According to r²SCAN shifted to the HSE06 gap, ordered Mg₀.₇₅Cd₀.₂₅O [Pmn2₁] has a long-wavelength index of refraction of 1.76, an optical dielectric constant of 3.09, a n at 589 nm of 1.80, a long-wavelength Δn of 0.019, a birefringence value (Δn) at λ = 589 nm of 0.023 and an Abbe number V_d of 26.
At the r²SCAN+rVV10 shifted to the HSE06 gap level, KHCl₂ [I4/mcm] shows a long-wavelength index of refraction of 1.63, an optical dielectric constant of 2.67, a n at 589 nm of 1.65, a long-wavelength Δn of 0.120, a birefringence value (Δn) at λ = 589 nm of 0.128 and an Abbe number V_d of 48.
At the r²SCAN+U shifted to the HSE06 gap level, CoZnSr₃O₆ [P-1] shows a long-wavelength index of refraction of 2.13, an optical dielectric constant of 4.52, a n at 589 nm of 2.24, a long-wavelength Δn of 0.109, a birefringence value (Δn) at λ = 589 nm of 0.143 and an Abbe number V_d of 11.
According to r²SCAN+rVV10 shifted to the HSE06 gap, AgSrBaSb [F-43m] has a long-wavelength index of refraction of 4.90, an optical dielectric constant of 24.0, a n at 589 nm of 2.50, a direct absorption onset at α = 1 μm⁻¹ of 0.87 eV, a computed energy difference ΔE (absorption onset minus band gap) of 0.49 eV and a direct absorption onset at α = 10 μm⁻¹ of 0.90 eV.
At the r²SCAN+rVV10 shifted to the HSE06 gap level, C2H12N6O8S2Zn [I-42d] shows a long-wavelength index of refraction of 1.55, an optical dielectric constant of 2.41, a n at 589 nm of 1.57, a long-wavelength Δn of 0.008, a birefringence value (Δn) at λ = 589 nm of 0.009 and an Abbe number V_d of 63.
At the r²SCAN+rVV10 shifted to the HSE06 gap level, In₃BiTe₆ [P2₁/m] shows a long-wavelength index of refraction of 4.39, an optical dielectric constant of 19.3, a n at 589 nm of 4.26, a long-wavelength Δn of 0.860, a birefringence value (Δn) at λ = 589 nm of 0.622 and a direct absorption onset at α = 1 μm⁻¹ of 0.67 eV.
According to r²SCAN+rVV10 shifted to the HSE06 gap, K₅AsS₄Cl₂ [Amm2] has a long-wavelength index of refraction of 1.77, an optical dielectric constant of 3.14, a n at 589 nm of 1.82, a long-wavelength Δn of 0.005, a birefringence value (Δn) at λ = 589 nm of 0.006 and an Abbe number V_d of 23.
According to r²SCAN+rVV10 shifted to the HSE06 gap, C16H12O2S [P-1] has a long-wavelength index of refraction of 1.88, an optical dielectric constant of 3.52, a n at 589 nm of 1.95, a long-wavelength Δn of 0.342, a birefringence value (Δn) at λ = 589 nm of 0.399 and an Abbe number V_d of 14.
According to r²SCAN+rVV10 shifted to the HSE06 gap, ordered Na₀.₅Li₀.₅PuBr₄ [P2/m] has a long-wavelength index of refraction of 1.78, an optical dielectric constant of 3.18, a n at 589 nm of 1.81, a long-wavelength Δn of 0.074, a birefringence value (Δn) at λ = 589 nm of 0.081 and an Abbe number V_d of 38.
According to r²SCAN+rVV10 shifted to the HSE06 gap, C₁₀H₇F₃O₃ [P-1] has a long-wavelength index of refraction of 1.69, an optical dielectric constant of 2.87, a n at 589 nm of 1.74, a long-wavelength Δn of 0.349, a birefringence value (Δn) at λ = 589 nm of 0.411 and an Abbe number V_d of 19.
At the r²SCAN+U shifted to the HSE06 gap level, MgTi₂P₃O₁₂ [R-3c] shows a long-wavelength index of refraction of 2.78, an optical dielectric constant of 7.72, a n at 589 nm of 1.72, a long-wavelength Δn of 2.159, a birefringence value (Δn) at λ = 589 nm of 0.375 and a direct absorption onset at α = 1 μm⁻¹ of 0.47 eV.
According to r²SCAN shifted to the HSE06 gap, VSrNaO₄ [P2₁/c] has a long-wavelength index of refraction of 1.85, an optical dielectric constant of 3.43, a n at 589 nm of 1.89, a long-wavelength Δn of 0.010, a birefringence value (Δn) at λ = 589 nm of 0.011 and an Abbe number V_d of 31.
At the r²SCAN shifted to the HSE06 gap level, Th2SbON [I-4m2] shows a long-wavelength index of refraction of 3.51, an optical dielectric constant of 12.3, a n at 589 nm of 3.31, a long-wavelength Δn of 0.574, a birefringence value (Δn) at λ = 589 nm of 0.776 and a direct absorption onset at α = 1 μm⁻¹ of 1.05 eV.
At the r²SCAN+U+rVV10 shifted to the HSE06 gap level, Mn₅CoO₁₂ [C2/m] shows a long-wavelength index of refraction of 2.57, an optical dielectric constant of 6.63, a n at 589 nm of 2.78, a long-wavelength Δn of 0.549, a birefringence value (Δn) at λ = 589 nm of 0.648 and an Abbe number V_d of 8.6.
At the r²SCAN shifted to the HSE06 gap level, TiHf₂O₆ [P4₂/mnm] shows a long-wavelength index of refraction of 2.14, an optical dielectric constant of 4.60, a n at 589 nm of 2.20, a long-wavelength Δn of 0.112, a birefringence value (Δn) at λ = 589 nm of 0.116 and an Abbe number V_d of 28.
At the r²SCAN shifted to the HSE06 gap level, In₆Sr₂RaO₁₂ [P-6] shows a long-wavelength index of refraction of 2.00, an optical dielectric constant of 3.99, a n at 589 nm of 2.05, a long-wavelength Δn of 0.035, a birefringence value (Δn) at λ = 589 nm of 0.034 and an Abbe number V_d of 27.
At the r²SCAN+rVV10 shifted to the HSE06 gap level, rubidium thiocyanate (RbSCN) [Pnma] shows a long-wavelength index of refraction of 1.64, an optical dielectric constant of 2.69, a n at 589 nm of 1.67, a long-wavelength Δn of 0.263, a birefringence value (Δn) at λ = 589 nm of 0.292 and an Abbe number V_d of 28.
According to r²SCAN+rVV10 shifted to the HSE06 gap, PaSrLi₂Br₈ [P-1] has a long-wavelength index of refraction of 1.73, an optical dielectric constant of 3.00, a n at 589 nm of 1.76, a long-wavelength Δn of 0.035, a birefringence value (Δn) at λ = 589 nm of 0.038 and an Abbe number V_d of 39.
At the r²SCAN shifted to the HSE06 gap level, apatite-type calcium fluorovanadate shows a long-wavelength index of refraction of 1.89, an optical dielectric constant of 3.58, a n at 589 nm of 1.93, a long-wavelength Δn of 0.008, a birefringence value (Δn) at λ = 589 nm of 0.010 and an Abbe number V_d of 33.
At the r²SCAN+rVV10 shifted to the HSE06 gap level, IrTe₆Cl₃ [R-3c] shows a long-wavelength index of refraction of 3.18, an optical dielectric constant of 10.1, a n at 589 nm of 3.92, a long-wavelength Δn of 0.268, a birefringence value (Δn) at λ = 589 nm of 0.459 and a direct absorption onset at α = 1 μm⁻¹ of 2.00 eV.
At the r²SCAN shifted to the HSE06 gap level, Cs₂PtI₆O₁₈ [R-3] shows a long-wavelength index of refraction of 2.02, an optical dielectric constant of 4.10, a n at 589 nm of 2.09, a long-wavelength Δn of 0.058, a birefringence value (Δn) at λ = 589 nm of 0.056 and an Abbe number V_d of 22.
According to r²SCAN+rVV10 shifted to the HSE06 gap, K4Mg3Cl10 [I4/mmm] has a long-wavelength index of refraction of 1.65, an optical dielectric constant of 2.71, a n at 589 nm of 1.66, a long-wavelength Δn of 0.000, a birefringence value (Δn) at λ = 589 nm of 0.000 and an Abbe number V_d of 51.
At the r²SCAN+rVV10 shifted to the HSE06 gap level, ScY₃Rb₄S₈ [R-3m] shows a long-wavelength index of refraction of 2.17, an optical dielectric constant of 4.70, a n at 589 nm of 2.27, a long-wavelength Δn of 0.088, a birefringence value (Δn) at λ = 589 nm of 0.114 and an Abbe number V_d of 14.
At the r²SCAN+rVV10 shifted to the HSE06 gap level, RbTmSiSe4 [P21/m] shows a long-wavelength index of refraction of 2.31, an optical dielectric constant of 5.32, a n at 589 nm of 2.42, a long-wavelength Δn of 0.106, a birefringence value (Δn) at λ = 589 nm of 0.137 and an Abbe number V_d of 15.
At the r²SCAN+rVV10 shifted to the HSE06 gap level, DyTbCs₂S₄ [P-3m1] shows a long-wavelength index of refraction of 2.18, an optical dielectric constant of 4.76, a n at 589 nm of 2.28, a long-wavelength Δn of 0.054, a birefringence value (Δn) at λ = 589 nm of 0.067 and an Abbe number V_d of 16.
According to r²SCAN+rVV10 shifted to the HSE06 gap, C₁₀H₁₆FeN₆O₂ [Cc] has a long-wavelength index of refraction of 1.85, an optical dielectric constant of 3.43, a n at 589 nm of 1.93, a long-wavelength Δn of 0.183, a birefringence value (Δn) at λ = 589 nm of 0.224 and an Abbe number V_d of 14.
At the r²SCAN shifted to the HSE06 gap level, PaLi₃Se₄ [P2/c] shows a long-wavelength index of refraction of 2.57, an optical dielectric constant of 6.61, a n at 589 nm of 2.93, a long-wavelength Δn of 0.119, a birefringence value (Δn) at λ = 589 nm of 0.192 and a direct absorption onset at α = 1 μm⁻¹ of 2.31 eV.
At the r²SCAN shifted to the HSE06 gap level, IrTlKF₆ [P-31c] shows a long-wavelength index of refraction of 1.64, an optical dielectric constant of 2.70, a n at 589 nm of 1.81, a long-wavelength Δn of 0.044, a birefringence value (Δn) at λ = 589 nm of 0.203 and a direct absorption onset at α = 1 μm⁻¹ of 2.10 eV.
According to r²SCAN shifted to the HSE06 gap, Cs4Nb3Si4O17 [C2/m] has a long-wavelength index of refraction of 2.33, an optical dielectric constant of 5.42, a long-wavelength Δn of 1.209, a birefringence value (Δn) at λ = 589 nm of 1.438, a direct absorption onset at α = 1 μm⁻¹ of 1.03 eV and a computed energy difference ΔE (absorption onset minus band gap) of 0.20 eV.
At the r²SCAN shifted to the HSE06 gap+SOC level, SrCaPo2 [R-3m] shows a long-wavelength index of refraction of 2.68, an optical dielectric constant of 7.18, a n at 589 nm of 3.27, a long-wavelength Δn of 0.004, a birefringence value (Δn) at λ = 589 nm of 0.012 and a direct absorption onset at α = 1 μm⁻¹ of 1.76 eV.
According to r²SCAN+U shifted to the HSE06 gap, KTl2MoF6 [Fm-3m] has a long-wavelength index of refraction of 1.73, an optical dielectric constant of 3.01, a n at 589 nm of 1.77, a direct absorption onset at α = 1 μm⁻¹ of 4.17 eV, a computed energy difference ΔE (absorption onset minus band gap) of 1.83 eV and a direct absorption onset at α = 10 μm⁻¹ of 5.32 eV.
At the r²SCAN+U shifted to the HSE06 gap level, SrFeTeO6 [C2] shows a long-wavelength index of refraction of 2.15, an optical dielectric constant of 4.62, a n at 589 nm of 2.12, a long-wavelength Δn of 0.406, a birefringence value (Δn) at λ = 589 nm of 1.855 and a direct absorption onset at α = 1 μm⁻¹ of 1.71 eV.